Task: estimate the HSE result for wurtzite AlN with 25% Mg and 8.33% Mo on the cation sublattice (stress-free, one quasi-random Al32Mg12Mo4N48 cell) (remark: this method missed its lab check).
Answer: calculated band gap (counting any defect levels) 1.20 eV

Q: What does r²SCAN give for Sb-substituted SiGe (F-43m, 3.7% Sb occupancy on the Si site, 8.7×10²⁰ cm⁻³) (ordered alloy, periodic array of neutral dopants, at the undoped r2SCAN lattice, no spin-orbit coupling) (remark: not checked against measurements)?
A: The band velocity relative to the undoped band's (corrected for the array's band folding, at the Fermi surface) is 1, the spectral weight kept by the unfolded band (at the Fermi surface) is 99 %, the share of the band on Sb (at the Fermi surface) is 4.9 % and the share of the band on the replaced atom before doping (at the Fermi surface) is 1.7 %.